First-principles data

We ran B2GP-PLYP-D3(BJ)//ωB97X-D3(BJ) on the ionizing collision of an electron with a free CH3CF3 molecule producing CF3CH2 + H⁺ + 2e (parent molecule: 1,1,1-trifluoroethane) (remark: this method's mean absolute error is over its lab check's limit) and found that its thermochemical threshold energy at 0 K is 17.99 eV.